Computed values

When Zn₃CoN (P4/mmm) (+2% uniaxial strain along [001], other dimensions held) is calculated with SCAN+rVV10, the net magnetic moment is 0.18 μB/atom.